Computed values

[DD-RSH-CAM] tetragonal HfSiO4 [No. 141], substitutional Ag impurity at the Hf site (remark: less sure for a partly filled d or f shell): trap level Et − Ev (+/−) = 1.70 eV, trap depth Ec − Et (+/−) = 7.19 eV, trap level Et − Ev (−/2−) = 2.49 eV, trap depth Ec − Et (−/2−) = 6.41 eV, trap level Et − Ev (2−/3−) = 4.74 eV, trap depth Ec − Et (2−/3−) = 4.15 eV
[G₀W₀@r²SCAN + r²SCAN relaxation energies] GaAl3P4 [P-43m], interstitial W, an ordered alloy (remark: a lower state may be missing; spin-orbit coupling matters here, and is left out; less sure for a partly filled d or f shell; not converged with the cell's size; not checked against measurements): trap level Et − Ev (+/0) = 1.39 eV
[r²SCAN+rVV10] single Ni adatom on a free-standing 2H WSe2 monolayer with 2% in-plane biaxial compression (remark: such values missed their lab check): trap level Et − Ev (+/0) = -0.14 eV, trap depth Ec − Et (+/0) = 1.91 eV, absolute (+1/0) transition level (vacuum level = 0) = -5.41 eV
[DD-r²SCAN] m-HfO2, vacancy–vacancy complex (V_O–V_O), on the O site with 4 Hf neighbours at a mean 2.20 Å and the O site with 4 Hf neighbours at a mean 2.20 Å, net spin 0 μB at charge -2 and 1 μB at charge -3 (remark: the spin is unsure; a lower electronic state was found): trap level Et − Ev (2−/3−) = 6.12 eV, trap depth Ec − Et (2−/3−) = 0.46 eV
[HSE06 on r²SCAN geometries] extra In atom in amorphous SiOₓ with x = 1.75, mean over cells' lowest sites (remark: not checked against measurements; the glass is a bond-switching model): trap level Et − Ev (+/0) = 3.90 eV
[DFT-HSE06] tetragonal ordered AlSb0.5As0.5 [No. 115], substitutional Pb impurity at the Al site, an ordered alloy (remark: spin-orbit coupling matters here, and is left out; this method missed its lab check): trap level Et − Ev (+/0) = 1.05 eV, trap depth Ec − Et (+/0) = 0.29 eV
[dielectric-dependent range-separated hybrid r²SCAN] substitutional Al on the S site in freestanding 1T-HfS2 monolayer (remark: depends on the cell's size; such values missed their lab check): trap level Et − Ev (0/−) = 2.82 eV, trap depth Ec − Et (0/−) = 0.23 eV, absolute (0/-1) transition level (vacuum level = 0) = -4.67 eV
[DD-r²SCAN] diamond-cubic Ge [Fd-3m], Si on Ge's site next to interstitial H, in its lowest form at each charge: trap level Et − Ev (+/−) = 0.22 eV, pressure coefficient of ε(+1/-1) − EV = -28 meV/GPa, pressure coefficient of the (+1/-1) transition level relative to the conduction band, as depth below the CBM = 76 meV/GPa
[DFT-r2SCAN] β-Ga2O3, substitutional Re impurity at the Ga site, on the Ga site with 6 O neighbours at a mean 2.00 Å, net spin 1 μB at charge +3 and 2 μB at charge +2 (remark: this method missed its lab check): trap level Et − Ev (3+/2+) = 0.50 eV, trap depth Ec − Et (3+/2+) = 2.52 eV
[DFT-r2SCAN] wurtzite GaN, N–Ge complex (N_i–Ge_Ga), net spin 2 μB at charge +2 and 1 μB at charge +1 (remark: the pair isn't bound at some charges; this method missed its lab check): trap level Et − Ev (2+/+) = 0.67 eV, trap depth Ec − Et (2+/+) = 1.69 eV
[DD-RSH-CAM] sinoite (Si2ON2), substitutional Ca impurity at the Si site (remark: the host's gap may be too wide): trap level Et − Ev (+/0) = 2.15 eV, trap depth Ec − Et (+/0) = 5.98 eV
[DFT-r2SCAN] wurtzite AlN, H–Be complex (H_i–Be_Al), net spin 1 μB at charge -1 and 0 μB at charge -2 (remark: one charge is never the lowest (negative U); the pair isn't bound at some charges; this method missed its lab check): trap level Et − Ev (−/2−) = 2.41 eV, trap depth Ec − Et (−/2−) = 2.49 eV
[DD-r²SCAN] cubic In2O3, substitutional Hg impurity at the In site, on the In site with 6 O neighbours at a mean 2.19 Å, net spin 1 μB at charge 0 and 0 μB at charge -1: trap level Et − Ev (0/−) = 1.96 eV, trap depth Ec − Et (0/−) = 1.56 eV
[r²SCAN with HSE06 band edges + a polaron self-interaction correction] rhombohedral ordered PbZr0.5Ti0.5O3 [No. 160], substitutional Al impurity at the Ti site (remark: a charge may not be stable; the host's gap is unsure; the carriers probably lie mostly on the host's atoms; this method missed its lab check): trap level Et − Ev (+/0) = 0.15 eV, trap depth Ec − Et (+/0) = 3.73 eV
[DFT-HSE06] Si2CN4 [Aea2], Pt on Si's site (remark: spin-orbit coupling matters here, and is left out; less sure for a partly filled d or f shell; the carriers may be the host's own; a charge may not be stable; the host's gap may be too narrow): trap level Et − Ev (2−/3−) = 4.64 eV, trap depth Ec − Et (2−/3−) = 1.14 eV, trap level Et − Ev (3−/4−) = 5.31 eV, trap depth Ec − Et (3−/4−) = 0.47 eV
[HISS] alpha-Al2O3, vacancy–La complex (V_O–La_Al), net spin 1 μB at charge +1 and 0 μB at charge 0 (remark: this method missed its lab check): trap level Et − Ev (+/0) = 5.43 eV, trap depth Ec − Et (+/0) = 4.01 eV
[r²SCAN+rVV10 on r²SCAN geometries] an extra Ba atom in amorphous Si2N2O, mean over cells' lowest sites (remark: not checked against measurements; a learned potential made the glass; the guest binds to a flaw of the glass in some cells; a charge between them is left out, as it didn't stay on the guest): trap level Et − Ev (2+/0) = 1.66 eV
[DD-RSH-CAM] stibnite Sb2S3, substitutional Bi impurity at the S site, on the 4c site with 3 Sb neighbours at a mean 2.75 Å (remark: spin-orbit coupling matters here, and is left out; a charge may not be stable; an unsure finite-size correction; this method missed its lab check): trap level Et − Ev (7+/5+) = 0.06 eV, trap depth Ec − Et (7+/5+) = 1.76 eV
[DD-r²SCAN] C [Fd-3m], Al on C's site next to a vacancy of C, net spin 1 μB at charge -2 and 0 μB at charge -3 (remark: an unsure charge correction): trap level Et − Ev (2−/3−) = 3.77 eV, trap depth Ec − Et (2−/3−) = 1.82 eV
[DFT-r2SCAN] extra Ni atom in amorphous SiOₓ with x = 1.5, mean over cells' lowest sites (remark: not checked against measurements; the glass is a bond-switching model; inside a band): trap level Et − Ev (2+/+) = -0.51 eV
[G₀W₀@r²SCAN + r²SCAN relaxation energies] ferroelectric LiTaO3 [R3c], Ga on Ta's site (remark: the carriers may be the host's own; a charge may not be stable; the host's gap is unsure; the carriers probably lie mostly on the host's atoms; a doubtful quasiparticle; not converged with the cell's size; not checked against measurements): trap level Et − Ev (4+/3+) = 0.25 eV
[rev-vdW-DF2] neighbouring Co_Mo + O_S defect pair in a free-standing 2H-MoS2 monolayer (remark: such values missed their lab check): trap level Et − Ev (−/2−) = 2.59 eV, trap depth Ec − Et (−/2−) = -0.86 eV, absolute (-1/-2) transition level (vacuum level = 0) = -3.57 eV
[DD-r²SCAN] CuAu-type In0.5Ga0.5As, vacancy–S complex (V_Ga–S_As), an ordered alloy, in its lowest form at each charge (remark: not checked against measurements): trap level Et − Ev (0/−) = 0.06 eV, pressure coefficient of ε(0/-1) − EV = -20 meV/GPa, pressure coefficient of the (0/-1) transition level relative to the conduction band, as depth below the CBM = 120 meV/GPa
[DFT-r2SCAN] zinc-blende GaP [F-43m], Ta on Ga's site, net spin 1 μB at charge +1 and 2 μB at charge 0 (remark: this method missed its lab check): trap level Et − Ev (+/0) = 0.55 eV, trap depth Ec − Et (+/0) = 1.30 eV